DFT results

compound & system & theory & remark & on-site force constant of Sn (softest direction) [eV/Å²] & on-site force constant of Sn (intermediate direction) [eV/Å²] & on-site force constant of Sn (stiffest direction) [eV/Å²] \\
\hline
zincblende AlP & point defect Sn_{P}, net charge: +1, number of unpaired electrons: 2 & r2SCAN & rough, as its electronic state depends on the k-points & 4.7 & 4.7 & 11.1 \\